r²SCAN predicts that an B atom dissolved interstitially in amorphous Ru₄₆W₂₈N₂₆ (relaxed from the largest voids, mean over sites) (remark: this method missed its lab check; a learned potential made the glass; single hops understate the barrier to diffusion) has a minimum single-hop barrier of 1.11 eV and a transition-state solution energy for the easiest hop, relative to bulk boron of 0.40 eV.

r²SCAN predicts that an extra Nb atom in amorphous Ta75Si25 (relaxed from the largest voids, mean over sites) (remark: this method missed its lab check; a learned potential made the glass; some hops end in hardly any well; single hops understate the barrier to diffusion) has a minimum single-hop barrier of 1.86 eV and a transition-state solution energy for the easiest hop, relative to bulk niobium of 3.17 eV.

RPBE on r2SCAN geometries gives an extra Y atom in amorphous Ta40W35Si25 (relaxed from the largest voids, mean over sites) (remark: the same calculation in r2SCAN missed its lab check; a learned potential made the glass; some hops end in hardly any well; single hops understate the barrier to diffusion) a minimum single-hop barrier of 2.35 eV and a transition-state solution energy for the easiest hop, relative to bulk yttrium of 4.85 eV.

PBEsol on r2SCAN geometries gives an Ga atom dissolved interstitially in amorphous W₃₉Si₂₃N₃₈ (relaxed from the largest voids, mean over sites) (remark: the same calculation in r2SCAN missed its lab check; a learned potential made the glass; the glass settled further at some sites; single hops understate the barrier to diffusion) a minimum single-hop barrier of 1.37 eV and a transition-state solution energy for the easiest hop, relative to bulk gallium of 1.10 eV.

RPBE on r2SCAN geometries gives an additional vanadium atom in the amorphous Ti₄₂Si₈N₅₀ matrix (relaxed from the largest voids, mean over sites) (remark: the same calculation in r2SCAN missed its lab check; a learned potential made the glass; single hops understate the barrier to diffusion) a minimum single-hop barrier of 1.43 eV and a transition-state solution energy for the easiest hop, relative to bulk vanadium of 1.13 eV.

RPBE on r2SCAN geometries predicts that an extra Ge atom in amorphous W2C (relaxed from the largest voids, mean over sites) (remark: the same calculation in r2SCAN missed its lab check; a learned potential made the glass; single hops understate the barrier to diffusion) has a minimum single-hop barrier of 2.19 eV.

r²SCAN predicts that an K atom dissolved interstitially in amorphous Ti₃₅Al₁₅N₅₀ (relaxed from the largest voids, mean over sites) (remark: this method missed its lab check; a learned potential made the glass; single hops understate the barrier to diffusion) has a minimum single-hop barrier of 2.06 eV and a transition-state solution energy for the easiest hop, relative to bulk potassium of 4.20 eV.

r²SCAN gives an In atom dissolved interstitially in amorphous Ta₇₅Si₂₅ (relaxed from the largest voids, mean over sites) (remark: this method missed its lab check; a learned potential made the glass; some hops don't start from their lowest state; single hops understate the barrier to diffusion) a minimum single-hop barrier of 1.20 eV and a transition-state solution energy for the easiest hop, relative to bulk indium of 3.79 eV.

PBEsol on r2SCAN geometries gives an Nb atom dissolved interstitially in amorphous W₃₆Si₁₄N₅₀ (relaxed from the largest voids, mean over sites) (remark: the same calculation in r2SCAN missed its lab check; a learned potential made the glass; the electronic state varies in some hops; other atoms move most in some hops; single hops understate the barrier to diffusion) a minimum single-hop barrier of 1.57 eV and a transition-state solution energy for the easiest hop, relative to bulk niobium of 0.36 eV.

PBEsol on r2SCAN geometries gives an extra Sn atom in amorphous Ru80P20 (relaxed from the largest voids, mean over sites) (remark: the same calculation in r2SCAN missed its lab check; a learned potential made the glass; single hops understate the barrier to diffusion) a minimum single-hop barrier of 1.89 eV.

PBEsol on r2SCAN geometries predicts that an Nb atom dissolved interstitially in amorphous W₂C (relaxed from the largest voids, mean over sites) (remark: the same calculation in r2SCAN missed its lab check; a learned potential made the glass; some hops end in hardly any well; single hops understate the barrier to diffusion) has a minimum single-hop barrier of 2.79 eV.

r²SCAN gives an extra Hf atom in amorphous TiSi (relaxed from the largest voids, mean over sites) (remark: this method missed its lab check; a learned potential made the glass; single hops understate the barrier to diffusion) a minimum single-hop barrier of 2.07 eV and a transition-state solution energy for the easiest hop, relative to bulk hafnium of 1.82 eV.